DFT-r2SCAN gives HgCo2RhSc4 [R-3m, no. 166] ((0001) in-plane biaxial strain of -1.2%) (remark: doubtful) an E_strain of 2.989 meV per atom and an average in-plane normal stress (+ tensile, − compressive) of -2.313 GPa.
DFT-PBEsol predicts that AlK2H5 [P4/mmm, no. 123] has a ΔE_f of -0.3 eV per atom.
LDA (VWN) predicts that SnAuCo2 [P4/mmm, no. 123] (+2% (100) biaxial strain, out-of-plane dimension fixed) has a magnetization M of 0.3 μB/atom.
DFT-r2SCAN gives Ga3Ta2 [P-1, no. 2] an atomic volume of 16 A^3/atom.
rev-vdW-DF2 predicts that SO3 [P21/c, no. 14] ((001) in-plane biaxial strain of +3%) has a calculated VBM–CBM gap of 4.9 eV.
HSEsol gives WMo2Ge2 [P4/mbm, no. 127] an atomic volume of 15 A^3/atom.
LAK predicts that ordered Ba0.75Sr0.25Po [Pm-3m, no. 221] has an atomic volume of 47 A^3/atom.
DFT-r2SCAN predicts that Pb8S5SeTe2 [P2/m, no. 10] has an atomic volume of 29 A^3/atom.
rev-vdW-DF2 gives BiSbOS2 [P4/nmm] (remark: without LO-TO splitting) a top zone-centre optical mode of 467 1/cm.
rVV10 predicts that C5H5I3GaN [P21/c, no. 14] has a calculated E_g^dir of 2.722 eV.
rMS-RPBEl predicts that Hf3IrCoSi4 [Cm, no. 8] (remark: doubtful: it includes the strain energy of another functional's geometry) has a ΔE_f of -0.7 eV per atom.
DFT-PBEsol gives AlCu2Pt2Co [Fmm2, no. 42] (under an applied pressure of 6 GPa) an atomic volume of 13 A^3/atom.
r2SCAN+D3(BJ) predicts that ZrSe3 [Cmcm] (at 3 GPa) has a unit cell dimension a of 5.326 Å, a b lattice parameter of 18.43 Å, a c lattice constant of 3.712 Å, a crystal density of 5.981 g cm⁻³, a nearest-neighbor distance averaged over all atoms of 2.536 Å and a distance from zirconium to the closest atom in its first coordination shell of 2.717 Å.
DFT-PBEsol predicts that Al2BiLaO6 [Imm2, no. 44] has an atomic volume of 11 A^3/atom.
BEEF-vdW predicts that Mn2CrI6 [C2/m, no. 12] has a calculated VBM–CBM gap of 0.3 eV.
PBEsol+SOC gives Cu4Ni3Co [P4mm, no. 99] an electronic density of states near the Fermi level (within about 0.2 eV) of 0.912 states/eV per atom, a maximum spin magnetic moment on a single atom of 1.661 μ_B and a largest magnitude of the atomic orbital moment μ_L of 0.104 μ_B.